DFT-r2SCAN run on Gd2CuO4 (Cmce), (100) surface, ending in half a plane of CuO2 over Gd finished: surface energy = 1.37 J/m^2
DFT-r2SCAN run on Zn2BeO3 (Imm2, orthorhombic), (010) face, Zn-terminated, with O beneath finished: occupied surface-state energy relative to the VBM = 0.40 eV, tensile surface stress τ averaged over in-plane directions = -0.2 N/m
r2SCAN with HSE06 band edges run on ordered Mg0.25Cd0.5Zn0.25O (Imma, orthorhombic), Al dopant on a Zn site (AlZn) (remark: further charges may be stable) finished: E(+/0) - E_VBM = 1.92 eV, E_CBM - E(+/0) = 0.01 eV
DFT-HSE06 run on InNb0.9Ta0.1O4 (P2/c, monoclinic), random-alloy phase finished: theoretical E_gap = 4.84 eV